formula  functional  remark  adatom migration barrier for hopping in the second most favourable direction [eV]
one adsorbed H atom on the bare (110) surface of RuO2  rev-vdW-DF2  the same calculation in r2SCAN+rVV10 missed its lab check on barriers  2.162
single Mg adatom on Si(100)-(2×1), with one OH and one H on each dimer, and every OH on the same side of the row  HSE06//r2SCAN+rVV10  the same calculation in r2SCAN+rVV10 missed its lab check on barriers; the adatom is only metastable, as it can react with the surface  0.314
a single Pd adatom on bare GaAs(110)  HSE06//r2SCAN+rVV10  the same calculation in r2SCAN+rVV10 missed its lab check on barriers; it lies within the top layers, so is no ordinary adatom; the saddle lies beneath the surface  1.165